{"compound": "gas-phase dissociative ionization e⁻ + RhCp(CO)(NCMe) → RhCp(CO)⁺ + MeCN + 2 e⁻", "system": "NCMe: acetonitrile", "method": "ωB97M-V//ωB97X-D3(BJ)", "remark": "not checked against measurements", "thermodynamic threshold (T = 0 K) [eV]": 7.99}
{"compound": "CHCHNH2 on the Al/Ni-terminated (110) surface of NiAl", "method": "rev-vdW-DF2", "minimum bond length from adsorbed-species carbon to surface aluminum [Å]": 1.99, "minimum bond length from adsorbed-species carbon to surface nickel [Å]": 2.05, "minimum bond length from adsorbed-species nitrogen to surface aluminum [Å]": 2.04, "longest C–H bond in the adsorbed species [Å]": 1.11, "intra-adsorbate C–C bond length [Å]": 1.41, "r(C–N) within the adsorbate [Å]": 1.48}